With TASK, we obtain for Ga4C2SSe [I-4] (on the lattice of Al4C2SSe) a calculated smallest valence-to-conduction band gap at the same k-point of 2.329 eV. With r²SCAN+rVV10, we obtain for IrPdMg2 [Fm-3m] an atomic volume of 14.9 Å³ per atom. With r2SCAN meta-GGA, we obtain for YSbO2F2 [P-4m2] a m_h* (harmonic average over directions) of 1.154 m₀ and a median photon energy hν for optical transitions of 6.949 eV. With HISS, we obtain for ScPb [Cmcm] an atomic volume of 24.9 Å³ per atom. Calculations on LiZrRuBi [F-43m] with DD-r²SCANH yield a calculated E_g of 0.98 eV. Calculations on La4Zn2O [I4/mmm] with HSE06 hybrid DFT yield a calculated E_g of 0.00 eV. With r2SCAN meta-GGA, we obtain for Ru [R-3m] a density of states N(E) averaged over approximately E_F ± 0.2 eV of 0.837 states/eV per atom and a mean Fermi velocity ⟨v_F⟩ of 5.614 10⁵ m/s. With HSEsol, we obtain for ZnHfN2 [I-42d] (+0.8% biaxial strain in the (001) plane) a calculated E_g of 3.22 eV.